Simulation summary

According to r2SCAN molecular dynamics, the recoil ejection of SO2 from the surface of monolayer of MoS2, then modified (S replaced by 2 O: 5.7 per nm²) (recoil group: whole SO2, direction: outward normal, S-O bonds to surface: 2, depth of group's S below highest atom: 0.71 Å, cell: 1.40 nm², temperature: 0 K) (remark: not checked against measurements; may be off, as the trajectory didn't conserve energy well) has a kinetic energy left in the outward centre-of-mass motion of SO3 once free of the surface, estimated for a recoil of 1.678 eV of 0.07 eV.